First-principles data

When the etch step *YF2 + *O + HF(g) + HF(g) → *YF2-F + *O-H + HF(g) (HF splitting its H-F bond over YF2 and O, with a second HF as the proton's relay) on fluorinated cubic bixbyite Y2O3(111) with F density 9.3 nm⁻² (Y site with starting neighbours O 2.20, O 2.22, O 2.28, O 2.33, F 2.29, F 2.38 Å, cell area 1.94 nm²) is calculated with r2SCAN+rVV10 (remark: one edge is a state of the slab's back; the surface has many forms, and lower ones may exist), the highest occupied level of the slab (before the step, relative to vacuum) is -5.62 eV, the lowest unoccupied level of the slab (before the step, relative to vacuum) is -2.05 eV, the highest occupied level of the slab (after the step, with any gaseous product gone, relative to vacuum) is -5.94 eV and the lowest unoccupied level of the slab (after the step, with any gaseous product gone, relative to vacuum) is -2.38 eV.

We ran LAK on r2SCAN geometries on a Zn atom (bonded to 4 O; 3.37 Å from the defect) at an O vacancy holding one H (charge -1; as H on metal; the missing O was bonded to 3 In and 1 Zn; nearest metals In at 2.2 Å, In at 2.2 Å, Zn at 2.3 Å, In at 2.3 Å and In at 3.1 Å) in amorphous In-Zn-O with In:Zn = 1:2 (remark: such values missed their lab check; a learned potential made the glass; it may ionize in a larger cell; metals trap two of the electrons, and in HSE06 such forms are almost never as stable as charge +1) and found that its quadrupole coupling C_Q of ⁶⁷Zn is 25.8 MHz.

When the band of the antisymmetric deformation of CH3 bonded to Ru and Si (mixed with the antisymmetric deformation of CH3 bonded to Si; the higher in wavenumber of 2 such; 2 modes per cell) at the reacting site before the step SiMe3* → SiMe2* + Me* (earlier: SiMe3(NMe2) dissociates at its bond to NMe2) on bare Ru(0001) (1.0 nm² cell) is calculated with r2SCAN+rVV10 (remark: such values missed their lab check in r2SCAN+rVV10), the harmonic wavenumber of the band's lowest mode is 1421 cm-1 and the harmonic wavenumber of the band's highest mode is 1433 cm-1.

When an N atom (bonded to 4 Ti at 1.94 to 2.29 Å and 1 La at 2.40 Å; bonded to the added La; 0.3 Å into the electrode from the electrode's outer plane) at La on Ti's site (0.6 Å outside the electrode's outer plane) in a stack of TiN(001)/monoclinic ZrO2(010)/TiN(001) capacitor with excess oxygen (5.5 atoms/nm²) is calculated with PBEsol ΔSCF on r2SCAN geometries (remark: atoms' shifts narrowly missed their lab check; one small model of the interface), the core-level N 1s binding-energy shift (relative to the same atom without the defect) is -0.42 eV, the initial-state part of the N 1s shift (relative to the same atom without the defect) is -0.50 eV and the final-state (screening) part of the N 1s shift (relative to the same atom without the defect) is 0.08 eV.

When IrCl3* + Si* → IrCl2* + SiCl* over Ir(111) at an Si precoverage of 7.8 per nm² (slab area 1.03 × 10⁻¹⁴ cm² per cell) is calculated with rev-vdW-DF2 (remark: this method missed its lab check on clean surfaces' barriers; only an estimate, as no saddle converged; the clean surface's value is doubtful; the top lies below the separated reactants or products), the energy of the transition state less that on the clean surface, both relative to the gas is 0.33 eV.

We ran PBEsol ΔSCF on HSE06 geometries on a Ga atom (bonded to 1 F at 1.77 Å and 3 N at 1.93 to 1.96 Å; bonded to the added F; 0.8 Å into the GaN from the interface at the Ga face (0001) of GaN) at an O vacancy with added 2 F (charge 0; 0.9 Å into the amorphous SiO2 from the interface at the Ga face (0001) of GaN) in a stack of GaN with SiO2 films on its polar faces (remark: atoms' shifts narrowly missed their lab check; one small model of the interface) and found that its core-level Ga 2p binding-energy shift (relative to the mean line inside the GaN without the defect) is -0.04 eV, its initial-state part of the Ga 2p shift (relative to the mean line inside the GaN without the defect) is -0.45 eV and its final-state (screening) part of the Ga 2p shift (relative to the mean line inside the GaN without the defect) is 0.41 eV.

When Nb_Hf–V_O in m-HfO2 (charge +2, spin 1/2, on the O site with 3 Hf at a mean 2.08 Å, about C1 symmetry, nucleus: Hf with 7 O at 2.04 to 2.30 Å, 3.48 Å from the atom with the most spin) is calculated with HSE (remark: hardly checked against measurements for such a metal; the isotropic part lacks core polarization), the principal ¹⁷⁷Hf hyperfine value (smallest in size) is 18.6 MHz, the principal ¹⁷⁷Hf hyperfine value (middle in size) is 19.4 MHz and the principal ¹⁷⁷Hf hyperfine value (largest in size) is 21.6 MHz.

We ran LAK on r2SCAN geometries on an O atom (bonded to 1 Ga and 3 Zn; 3.55 Å from the defect) at interstitial H (charge +1; as a hydroxyl; nearest metals Zn at 2.4 Å, Ga at 2.7 Å, Zn at 2.8 Å, Ga at 2.8 Å and Zn at 2.9 Å) in a-InGaZnO4 at a low density of 5.53 g/cm³ (remark: such values missed their lab check; a learned potential made the glass; the sign means little, as η is near 1) and found that its quadrupole coupling C_Q of ¹⁷O is 2.16 MHz.

When the gas-phase reaction AlH(CH3)2 + HN(CH3)2 → AlH(N(CH3)2)(CH3) + CH4 is calculated with PBE0-D3(BJ)//ωB97X-D3(BJ), the reaction enthalpy at 298 K is -98.6 kJ/mol.

When interstitial hydrogen near the SiO2/Ge(001) heterointerface (distance to interface 2 = 1.0 Å, in a-SiO2, CN(O) = 1 at q = +1, CN(Ge) = 1 at q = -1) is calculated with HSE (remark: one site in one model; one charge is only metastable; the H stays a proton, with its electrons on the stack's own atoms; this method missed its lab check), the transition level above valence band of Ge (+1/0) is 0.83 eV, the transition level below conduction band of Ge (+1/0) is -0.17 eV, the transition level above valence band of amorphous SiO2 (+1/0) is 4.57 eV and the transition level below conduction band of amorphous SiO2 (+1/0) is 2.90 eV.

When an O atom (bonded to 2 In and 2 Zn; 2.71 Å from the defect) at an O vacancy holding two H (charge 0; as two H on metals; the missing O was bonded to 3 In and 1 Zn; nearest metals In at 2.0 Å, In at 2.1 Å, In at 2.4 Å, Zn at 2.7 Å and In at 3.3 Å) in amorphous In-Zn oxide (In:Zn = 2:1) is calculated with r²SCAN (remark: not checked against measurements; a learned potential made the glass; with the core hole its sign may differ), the initial-state O 1s binding-energy shift (relative to its element's mean in the defect-free film) is 0.02 eV and the initial-state O 1s binding-energy shift (relative to the same atom without the defect) is -0.11 eV.

When an Al atom (bonded to 5 O at 1.86 to 1.98 Å; 1.8 Å from the defect's centre; 4.8 Å into the amorphous Al2O3 from the interface) at an O vacancy (charge 0; 4.3 Å into the amorphous Al2O3 from the interface) in a stack of Al2O3 on (001) silicon is calculated with PBEsol ΔSCF on HSE06 geometries (remark: atoms' shifts narrowly missed their lab check; one small model of the interface; the frozen core made Al's shifts 12% off in test molecules), the core-level Al 2p binding-energy shift (relative to the mean line inside the amorphous Al2O3 without the defect) is -0.70 eV, the initial-state part of the Al 2p shift (relative to the mean line inside the amorphous Al2O3 without the defect) is -0.15 eV and the final-state (screening) part of the Al 2p shift (relative to the mean line inside the amorphous Al2O3 without the defect) is -0.55 eV.

When the gas-phase abstraction Ni(acac)2 + NH2 → Ni(CH3C(O)CHC(CH2)O)(acac) + NH3 (acac: acetylacetonate) is calculated with PBE0-D3(BJ)//ωB97X-D3(BJ) (remark: the same calculation in ωB97M-V missed its lab check on activation energies; a ground state's spin is unsure), the activation enthalpy at 298 K (from separated reactants, quartet path) is 9.5 kJ/mol.

We ran r2SCAN+rVV10 on a Pd adatom on W(100) (remark: this method missed its lab check on barriers; the slab's magnetism may be an artefact) and found that its hopping diffusion barrier in the easiest direction is 0.713 eV and its hopping diffusion barrier in the second easiest direction is 0.830 eV.

When Pd substituting for one Mo atom at a depth of 0.6 Å in Si-terminated Mo3Si(110) is calculated with r2SCAN+rVV10 on rescaled rev-vdW-DF2 geometries (remark: the same calculation in rev-vdW-DF2 missed its lab check on pure metals), the substitution energy (Pd taken from solid Pd, Mo returned to solid Mo) is -0.03 eV and the segregation energy (from the like site 4.1 Å deep, negative if this site is favored) is -1.43 eV.

When the reaction Si-O + H2 → Si-H + H-O of one molecule with one Si-O bond in densified glassy SiO2 (one typical bond, r = 1.62 Å, θ(Si–O–Si) = 137°, nearest neighbors of attacked Si: 4 O, of leaving O: 2 Si) is calculated with r2SCAN+rVV10 (remark: this method missed its lab check on reaction energies; the glass is a bond-switching model), the reaction energy (from the free gas and the empty glass, negative if favourable) is 2.05 eV.

We ran GGA-PBEsol on polar orthorhombic Hf0.5Zr0.5O2 whose cation sites are 6.25% Gd and 3.12% Ti, with 1.56% of the O sites vacant to compensate (zero stress, single Zr15Hf14Gd2TiO63 SQS, single domain, axis 1 ∥ long axis, axis 3 ∥ P (fluorite reference)) (remark: not checked against measurements) and found that its elastic constant C44 is 76 GPa, its elastic constant C55 is 73 GPa and its elastic constant C66 is 110 GPa.

We ran LC-ωPBE on a Si dangling bond (backed by one Ge, one O and one Si) near the interface of SiO2 on Si0.5Ge0.5(001) strained to Si (0.7 Å into the Si0.5Ge0.5 from interface 2, total charge 0, reaction: Si• + HF → Si-F + H) (remark: one path at one site in one model; the released atom ends up bonded, not free; an end point may not be fully relaxed; more than one step, with one saddle converged; the path dips below its end; not checked against measurements) and found that its reverse barrier is 1.31 eV.

We ran r2SCAN+rVV10 on the band of the symmetric W-F stretch of F bonded to Mo and W (one mode per cell) at the reacting site before the step WF4* → WF3* + F* (earlier: WF6 dissociates at its bond to F, then the fragment gives F to the face) on bare Mo(110) (1.1 nm² cell) (remark: not checked against measurements) and found that its infrared intensity (per cell, field normal to the surface) is 11 km/mol.

When the O atom (of those within 4 Å) whose 1s level changes most at an O vacancy holding two H (charge 0) in a-In–Ga–Zn–O with cation ratio In:Ga:Zn = 4:2:3 is calculated with r2SCAN ΔSCF (remark: not checked against measurements; a learned potential made the glass), the core-level O 1s binding-energy shift (relative to its element's mean in the defect-free film, mean over 6 sites) is -0.45 eV, the core-level O 1s binding-energy shift (relative to its element's mean in the defect-free film, lowest of 6 sites) is -0.73 eV, the core-level O 1s binding-energy shift (relative to its element's mean in the defect-free film, highest of 6 sites) is 0.05 eV and the scatter (1σ) of the core-level O 1s binding-energy shift (over 6 sites) is 0.31 eV.

When an O atom (bonded to 3 In and 1 Ga at 1.86 to 2.32 Å) in amorphous In-Ga oxide (In:Ga = 2:1) (defect-free, quenched sample 7) is calculated with HSE06 on r2SCAN geometries (remark: such values missed their lab check; a learned potential made the glass), the quadrupole coupling C_Q of ¹⁷O is 3.23 MHz.

When the reaction Ti(N(CH3)2)4(g) + 6 SiH2Cl2(g) → TiSi2(s) + 4 SiHCl3(g) + 4 CH3NCH2(g) + 6 H2(g) is calculated with ωB97M(2) with measured sublimation enthalpies and rev-vdW-DF2's formation energy of the solid (remark: the same calculation in ωB97M-V missed its lab check), the reaction enthalpy at 298 K is 3.56 eV.

We ran r²SCAN on an O atom (bonded to 3 In and 1 Ga; 3.00 Å from the defect) at an O vacancy holding one H (charge +1; as H on metal; the missing O was bonded to 1 In, 2 Ga and 1 Zn; nearest metals Ga at 1.9 Å, In at 2.4 Å, Zn at 2.5 Å, Ga at 2.6 Å and Ga at 3.5 Å) in a-In–Ga–Zn–O with cation ratio In:Ga:Zn = 3:2:1 (remark: such values missed their lab check; a learned potential made the glass) and found that its quadrupole coupling C_Q of ¹⁷O is 2.64 MHz and its field-gradient asymmetry η is 0.70.

We ran RPBE on Ru substituting for Mo at the (114)[1-10] symmetric tilt grain boundary in C11b MoSi2 (one solute atom per 0.81 nm²) (remark: not checked against measurements) and found that its segregation energy from a substitutional site in bulk MoSi2 (negative if bound) (most stable site) is -1.00 eV.

When the band of the rock of CH3 bonded to N (the lower in wavenumber of 2 such; one mode per cell) at the reacting site after the step N-Hf(NH2)(NEtMe)2* + NH3 → N-Hf(NH2)2(NEtMe)* + HNEtMe (earlier: Hf(NEtMe)4 binds at N-H and loses NEtMe as HNEtMe, then NH3 replaces the grafted group's NEtMe with NH2, releasing HNEtMe) on (0001)-oriented β-Si3N4 with 6.0 NH2 and 6.0 NH surface species per nm² (computational cell 1.5 nm² in area) is calculated with r2SCAN+rVV10 (remark: such values missed their lab check in r2SCAN+rVV10; the product may have lower forms), the harmonic wavenumber is 1111 cm-1 and the harmonic wavenumber with D in place of H is 855 cm-1.

We ran DD-r2SCAN on B_Ga–Ca_Ga in wurtzite GaN (energetically preferred configuration in each charge state) (remark: not checked against measurements) and found that its relaxation volume (charge 0) is 5.2 Å³, its slope of the formation energy with tensile biaxial strain in the (001) plane (charge 0) is -172 meV/%, its slope of the formation energy with tensile strain under uniaxial stress along [100] (charge 0, minimum over orientations) is -104 meV/% and its slope of the formation energy with tensile strain under uniaxial stress along [100] (charge 0, maximum over orientations) is 33 meV/%.

We ran RPBE//rev-vdW-DF2 on SiH4 adsorbed on Si-terminated CoSi2(111) precovered with 2.7 Me-amd per nm² (1.49 nm² cell, Me-amd: N,N'-dimethylacetamidinate) (remark: the same calculation in rev-vdW-DF2 missed its lab check on clean surfaces; the layer rearranges into a lower form than its reference; the layer has a lower arrangement that the search missed; the clean surface's cell may differ in width) and found that its change in adsorption energy from the clean surface (positive if weaker) is 0.25 eV.

We ran r2SCAN ΔSCF on an O atom (neighbours Ga at 1.81 Å (which has 4 O), Zn at 2.01 Å (4 O), Zn at 2.06 Å (5 O), In at 2.24 Å (7 O)) in amorphous In-Ga-Zn oxide (In:Ga:Zn = 1:2:1) (defect-free, quenched sample 5) (remark: not checked against measurements; a learned potential made the glass) and found that its core-level O 1s binding-energy shift (relative to its element's mean in the defect-free film) is -0.51 eV.

When an ordered monolayer of the sulfonic acid C12H26O3S (R-SO3H → RSO3* + H*, R = dodecyl, H* on a surface anion) on bare AlN(10-10) surface (areal density 3.24 nm⁻², 1-molecule supercell) is calculated with optB88-vdW on rev-vdW-DF2 geometries (remark: this kind of calculation missed its lab check; such changes were mostly too negative), the change in work function on coating (the step in the vacuum level, with no band bending) is -0.69 eV.

We ran r²SCAN on a free-standing (100) nanofilm (thickness 3.9 nm) of cubic PtAl in P2_13 (projected on atom-centered spheres, at 300 K, transport along the better-conducting in-plane <100> axis, 32 atomic layers thick, two Al/Pt surfaces each cut 0.92 Å above the adjacent Al/Pt layer) and found that its share of the ballistic conductance (layer 25 from the top, Al/Pt) is 2.6 %, its share of the ballistic conductance (layer 26 from the top, Al/Pt) is 2.9 %, its share of the ballistic conductance (layer 27 from the top, Al/Pt) is 3.1 %, its share of the ballistic conductance (layer 28 from the top, Al/Pt) is 3.7 %, its share of the ballistic conductance (layer 29 from the top, Al/Pt) is 4.6 % and its share of the ballistic conductance (layer 30 from the top, Al/Pt) is 4.4 %.

We ran RPBE//r2SCAN+rVV10 on the reaction Cl* + H* → HCl(g) (recombinative desorption) at an adatom and the nearest rest atom (Ge-Cl and Sn-H) on otherwise clean adatom-reconstructed Ge(111)-2×2 surface (slab model with a 1.66 nm² lateral cell) (remark: r2SCAN+rVV10 missed its lab check on barriers) and found that its activation barrier is 0.97 eV and its reverse barrier (from the adsorbed products) is 0.43 eV.

When an In atom (bonded to 1 N at 2.07 Å and 4 O at 2.12 to 2.21 Å; bonded to the added N; 1.2 Å into the amorphous InGaZnO4 from the interface) at an O vacancy with 2 N in place of 2 O beside it (charge 0; 2.6 Å into the amorphous InGaZnO4 from the interface) in a stack of amorphous SiO2 on amorphous InGaZnO4 (model 2) is calculated with HSE (remark: one small model of the interface; includes a wider rearrangement of the stack; atoms move off their sites), the intrinsic-atomic-orbital (IAO) charge of In (ground state) is 1.17 e.